Computed values

Q: What does r2SCAN+rVV10 give for a single Ag adatom at an A step (with a square microfacet) of Cu(111)?
A: The nearest-neighbour distance to Cu at the foot of the step is 2.59 Å, the Bader charge at the step's foot is -0.02 e and the unsigned Hirshfeld atomic spin moment at the foot of the step is 0.00 Bohr magnetons.